At the rVV10 level, V<sub>3</sub>O<sub>4</sub> in No. 139 (using the Ti<sub>3</sub>O<sub>4</sub> cell parameters) (remark: doubtful) shows a magnetization M of 0.2 μB per atom.

At the r²SCAN+rVV10 level, NiPSe3 in C2/m (+2.4% biaxial strain in the (001) plane) (remark: not the ground state) shows a magnetization M of 0.4 μB per atom.

At the PBEsol level, Ti2Au3Ag in P4mm (on the lattice of Sc2Au3Ag) shows a magnetization M of 0.1 μB per atom.

At the HSE06 level, CoCu8 in I4/mmm shows a magnetization M of 0.2 μB per atom.